{"formula": "AgBaSb(100) surface", "sg": "I4_1md", "case": "9.4 Å slab", "xc": "r²SCAN", "average nearest-neighbour interatomic distance [Å]": 2.947, "film thickness measured between the outermost atomic centers [Å]": 7.462, "shortest interatomic contact [Å]": 2.619}